DFT results

Crystal & Symmetry & Case & Method & Result \\
\hline
V$_{3}$Nb$_{4}$C$_{2}$N$_{5}$ & Imm2 & Ta atom occupying a Nb lattice site ($\mathrm{Ta_{Nb}}$) (site 3 of 4), x_Ta = 12.5% & PBEsol & a-axis length 3.031 Å; cell length b 4.302 Å; c lattice constant 21.18 Å; average distance from the dopant site to its 6 nearest neighbors 2.149 Å; volumetric strain based on volume per atom 0.000 % \\
Zn$_{2}$HgS$_{2}$Te & P3m1 & Se atom occupying a Te lattice site ($\mathrm{Se_{Te}}$) (next to 4 Zn), 1 of 8 replaced & r²SCAN & a-axis length 4.061 Å; c lattice constant 20.33 Å; average distance from the dopant site to its 4 nearest neighbors 2.460 Å; volumetric strain based on volume per atom -1.070 % \\
NiPd & P3m1 & - & PBEsol & a-axis length 2.643 Å; c lattice constant 8.407 Å; crystal density 10.78 g/cm³; nearest-neighbor distance averaged over all atoms 2.500 Å; shortest interatomic contact 2.403 Å \\
CrTlF$_{6}$ & R$\bar{3}$ & - & r²SCAN & a-axis length 5.075 Å; c lattice constant 14.28 Å \\